Computed values

Task: estimate the r2SCAN result for a beryllium–boron defect pair (BeAl–BAl) in wurtzite AlN (#186) (charge 0, C1 symmetry, atom: the defect's B, with 4 N as neighbours).
Answer: highest local vibrational mode (LVM) frequency with only this atom allowed to move 696 cm⁻¹, middle principal Einstein frequency of the atom with the rest of the lattice held fixed 638 cm⁻¹ and Einstein wavenumber along the softest principal axis (all other atoms fixed) 559 cm⁻¹